Computed values

Q: What does mBEEF give for a (001)-oriented ZrPdSb surface [Pnma] (15.8 Å slab)?
A: The work function is 3.8 eV.

Task: estimate the WC result for a neutral Nb monovacancy (4-fold site) in Nb₅S₂ [P1̄] (S-rich case, periodic cell with 28 atoms) (remark: doubtful: it includes the strain energy of another functional's geometry).
Answer: formation energy 0.9 eV

Q: What does DFT (LDA) give for the (100) surface of MgHg2Se3 [Imm2] (10.8 Å film)?
A: The electron affinity is 4.8 eV.

Task: estimate the PET-MAD-S 1.6 (machine-learned potential) result for Pd₅Ag₄ [I4/mmm].
Answer: shear modulus (Hill average) 41.51 GPa, Young's modulus (Hill average) 112.1 GPa, elastic constant C11 194.4 GPa, elastic constant C12 72.84 GPa, elastic constant C13 108.6 GPa and elastic constant C33 156.3 GPa